Simulation summary

We ran DFT (r2SCAN) on cubic Mg4TeSe3 (Pm-3m) and found that its density is 4.364 g/cm³, its mean distance to the nearest neighbour is 2.800 Å, its lattice constant a is 5.601 Å, its mean distance from Se to its 6 nearest neighbours is 2.800 Å and its mean distance from Te to its 6 nearest neighbours is 2.800 Å.
When Li2CuBiS4 (I-42m) is calculated with DFT (r2SCAN), the density is 4.011 g/cm³, the mean distance to the nearest neighbour is 2.350 Å, the lattice constant a is 5.509 Å, the lattice constant c is 11.31 Å, the mean distance from Cu to its 4 nearest neighbours is 2.289 Å and the mean distance from Li to its 4 nearest neighbours is 2.412 Å.
When monoclinic YBr3 (C2/m) is calculated with HSE06+D3, the density is 3.732 g/cm³, the mean distance to the nearest neighbour is 2.794 Å, the lattice constant a is 7.151 Å, the lattice constant b is 12.36 Å, the lattice constant c is 7.024 Å and the β of the conventional cell is 109.6 °. Measurements on YBr3 (FeCl3 type, R-3) find a density of 3.95 g/cm³.
We ran DFT (r2SCAN) on monoclinic AgAu2Cu2 (C2/m) and found that its density is 13.77 g/cm³, its mean distance to the nearest neighbour is 2.642 Å, its lattice constant a is 8.385 Å, its lattice constant b is 4.068 Å, its lattice constant c is 5.817 Å and its β of the conventional cell is 130.1 °.
When orthorhombic Cu2ZnGeTe2S2 (Fmm2) is calculated with DFT (r2SCAN), the density is 5.358 g/cm³, the mean distance to the nearest neighbour is 2.384 Å, the lattice constant a is 7.925 Å, the lattice constant b is 8.092 Å, the lattice constant c is 11.30 Å and the mean distance from Te to its 4 nearest neighbours is 2.580 Å.
We ran DFT (r2SCAN) on Mg2PAt (I-42d) and found that its density is 3.818 g/cm³, its mean distance to the nearest neighbour is 2.612 Å, its lattice constant a is 6.380 Å, its lattice constant c is 12.38 Å and its mean distance from the Mg site to its 2 nearest neighbours is 2.451 Å.
We ran DFT (r2SCAN) on SrCa5Ge2O2 (I4/mmm) and found that its density is 3.571 g/cm³, its mean distance to the nearest neighbour is 2.567 Å, its lattice constant a is 6.697 Å, its lattice constant c is 9.647 Å, its mean distance from Ca to its 2 nearest neighbours is 2.363 Å and its mean distance from Sr to its 2 nearest neighbours is 2.485 Å.
We ran DFT (r2SCAN) on tetragonal Y2IrNiB2N2 (P-4m2) and found that its density is 8.253 g/cm³, its mean distance to the nearest neighbour is 1.862 Å, its lattice constant a is 3.568 Å, its lattice constant c is 7.560 Å and its mean distance from the Ir site to its 4 nearest neighbours is 2.152 Å.
When tetragonal Al2CO (P-4m2) is calculated with DFT (r2SCAN), the density is 3.075 g/cm³, the mean distance to the nearest neighbour is 1.924 Å, the lattice constant a is 3.272 Å, the lattice constant c is 4.134 Å and the mean distance from the O site to its 4 nearest neighbours is 1.959 Å. In the lab, Al2CO (wurtzite, P63mc) shows a density of 3.09 g/cm³ (X-ray density).
We ran DFT (r2SCAN) on AlGa3Te4 (Pm-3m) and found that its density is 6.192 g/cm³, its mean distance to the nearest neighbour is 2.925 Å, its lattice constant a is 5.850 Å, its mean distance from Ga to its 6 nearest neighbours is 2.925 Å and its mean distance from Al to its 6 nearest neighbours is 2.925 Å.
We ran DFT (r2SCAN) on monoclinic Cu2Sn2AsBiSb2 (C2) and found that its density is 6.590 g/cm³, its mean distance to the nearest neighbour is 2.511 Å, its lattice constant a is 12.35 Å, its lattice constant b is 6.571 Å, its lattice constant c is 5.839 Å and its β of the conventional cell is 108.5 °.
When trigonal Ga4P2AsSb (P3m1) is calculated with DFT (r2SCAN), the density is 4.870 g/cm³, the mean distance to the nearest neighbour is 2.420 Å, the lattice constant a is 4.001 Å, the lattice constant c is 13.22 Å and the mean distance from the Ga site to its 4 nearest neighbours is 2.462 Å.
We ran DFT (r2SCAN) on cubic TiAl3 and found that its density is 3.461 g/cm³, its mean distance to the nearest neighbour is 2.796 Å, its lattice constant a is 3.954 Å and its shortest distance from Al to another atom is 2.796 Å. In experiments on it, a = 3.967 Å (metastable L1_2, AuCu3 type, made by mechanical alloying). In experiments on TiAl3 (I4/mmm), the density is 3.371 g/cm³ (X-ray density).
We ran DFT (r2SCAN) on tetragonal MgAg2SiS4 (P-42m) and found that its density is 3.807 g/cm³, its mean distance to the nearest neighbour is 2.283 Å, its lattice constant a is 5.432 Å, its lattice constant c is 5.860 Å and its mean distance from the Si site to its 4 nearest neighbours is 2.140 Å.
When Nb2ZrTiN4 (P3m1) is calculated with DFT (r2SCAN), the density is 7.387 g/cm³, the mean distance to the nearest neighbour is 2.183 Å, the lattice constant a is 3.014 Å, the lattice constant c is 10.89 Å and the mean distance from the Nb site to its 6 nearest neighbours is 2.210 Å.
When orthorhombic TiIr (Cmcm) is calculated with DFT (r2SCAN), the density is 13.42 g/cm³, the mean distance to the nearest neighbour is 2.645 Å, the lattice constant a is 6.897 Å, the lattice constant b is 8.191 Å, the lattice constant c is 4.207 Å and the mean distance from the Ti site to its first shell of neighbours is 2.750 Å.
We ran hybrid DFT (HSE06) on trigonal Pb5HgSe3Te3 (P3m1) and found that its density is 8.358 g/cm³, its mean distance to the nearest neighbour is 3.095 Å, its lattice constant a is 4.442 Å, its lattice constant c is 21.58 Å and its mean distance from the Hg site to its 6 nearest neighbours is 2.960 Å.
When hexagonal BaAgCu (P-6m2) is calculated with DFT (r2SCAN), the density is 6.278 g/cm³, the mean distance to the nearest neighbour is 2.933 Å, the lattice constant a is 4.622 Å, the lattice constant c is 4.414 Å and the mean distance from the Ag site to its 3 nearest neighbours is 2.668 Å.
When monoclinic Ta4Nb2C5N (Cm) is calculated with DFT (r2SCAN), the density is 11.94 g/cm³, the mean distance to the nearest neighbour is 2.240 Å, the lattice constant a is 6.063 Å, the lattice constant b is 5.727 Å, the lattice constant c is 8.024 Å and the β of the conventional cell is 100.9 °.
We ran DFT (r2SCAN) on rhombohedral Be3Zn2S5 (R3m) and found that its density is 3.206 g/cm³, its mean distance to the nearest neighbour is 2.157 Å, its lattice constant a is 3.590 Å, its lattice constant c is 44.27 Å and its mean distance from the Be site to its 4 nearest neighbours is 2.157 Å.
When monoclinic Sc6BiSbPS3 (C2) is calculated with DFT (r2SCAN), the density is 4.870 g/cm³, the mean distance to the nearest neighbour is 2.662 Å, the lattice constant a is 6.749 Å, the lattice constant b is 11.65 Å, the lattice constant c is 6.704 Å and the β of the conventional cell is 109.7 °.
When trigonal MgCaNi2P2 (P-3m1) is calculated with DFT (r2SCAN), the density is 4.433 g/cm³, the mean distance to the nearest neighbour is 2.458 Å, the lattice constant a is 3.952 Å, the lattice constant c is 6.749 Å and the mean distance from the Ca site to its 14 nearest neighbours is 3.125 Å.
When tetragonal AgIr2CuAl4 (P4mm) is calculated with DFT (r2SCAN), the density is 9.823 g/cm³, the mean distance to the nearest neighbour is 2.594 Å, the lattice constant a is 2.944 Å, the lattice constant c is 12.94 Å and the mean distance from the Ag site to its 14 nearest neighbours is 2.938 Å.
When orthorhombic Hf2MnNi (Immm) is calculated with DFT (r2SCAN), the density is 12.53 g/cm³, the mean distance to the nearest neighbour is 2.725 Å and the mean distance from Ni to its 8 nearest neighbours is 2.726 Å.
When tetragonal Ag3Sn (I4/mmm) is calculated with DFT (r2SCAN), the density is 9.729 g/cm³, the mean distance to the nearest neighbour is 2.984 Å, the lattice constant a is 4.238 Å, the lattice constant c is 8.404 Å and the mean distance from the Ag site to its 12 nearest neighbours is 2.989 Å. As measured, Ag3Sn (Cu3Ti type (oP8), Pmmn) has a density of 9.93 g/cm³.
We ran DFT (PBEsol) on Mn2Fe2InGa3 (Fmmm) (remark: not the ground state) and found that its density is 8.462 g/cm³, its mean distance to the nearest neighbour is 2.649 Å, its lattice constant a is 7.447 Å, its lattice constant b is 7.537 Å, its lattice constant c is 7.629 Å and its mean distance from Ga to its 12 nearest neighbours is 2.665 Å.
When Cd3Y6Al2In (Immm) is calculated with DFT (r2SCAN), the density is 5.692 g/cm³, the mean distance to the nearest neighbour is 3.175 Å, the lattice constant a is 5.224 Å, the lattice constant b is 7.405 Å, the lattice constant c is 15.68 Å and the mean distance from the Cd site to its 8 nearest neighbours is 3.202 Å.
We ran DFT (r2SCAN) on trigonal BaLuPd2P2 (P-3m1) and found that its density is 7.737 g/cm³, its mean distance to the nearest neighbour is 2.670 Å, its lattice constant a is 4.168 Å, its lattice constant c is 8.375 Å and its mean distance from the Lu site to its 12 nearest neighbours is 2.996 Å.
We ran DFT (r2SCAN) on GeSi3O8 (C2/m) and found that its density is 4.827 g/cm³, its mean distance to the nearest neighbour is 1.774 Å, its lattice constant a is 8.467 Å, its lattice constant b is 5.454 Å, its lattice constant c is 4.244 Å and its β of the conventional cell is 90.45 °.
When TiPtAl2 (P4/mmm) is calculated with DFT (r2SCAN), the density is 8.214 g/cm³, the mean distance to the nearest neighbour is 2.749 Å, the lattice constant a is 3.977 Å, the lattice constant c is 3.796 Å and the mean distance from the Pt site to its 12 nearest neighbours is 2.770 Å.
We ran hybrid DFT (HSE06) on tetragonal TiSnO4 (I-4m2) and found that its density is 5.101 g/cm³, its mean distance to the nearest neighbour is 1.978 Å, its mean distance from Ti to its 6 nearest neighbours is 1.973 Å and its mean distance from Sn to its 6 nearest neighbours is 2.038 Å.
When rhombohedral La2Ge2Se (R-3m) is calculated with DFT (r2SCAN), the density is 6.393 g/cm³, the mean distance to the nearest neighbour is 2.900 Å, the lattice constant a is 4.356 Å, the lattice constant c is 23.81 Å and the mean distance from the Se site to its 6 nearest neighbours is 3.147 Å.